Simulation summary

compound	space group	method	cell volume per atom [Å³ per atom]
CaNiAgGe	P4/nmm	SevenNet-l3i5 (machine-learned potential)	20.0
Al₃AuLa₃Si₂	P6̄2m	PET-OMat-S (machine-learned potential)	22.7
Sr2Ca2SiGe	Imma	SevenNet-l3i5 (machine-learned potential)	31.9
SnAuPd₂Cu₄	Amm2	PET-MAD-S 1.6 (machine-learned potential)	14.3
MnSrF₆	R3̄m	GGA-PBEsol	12.3
AlIrU	P6̄2m	GGA-PBEsol	18.1
Sc₅PS₄	Immm	r²SCAN	17.9
ordered In₀.₅Al₀.₅N	Pna2₁	HSE	12.7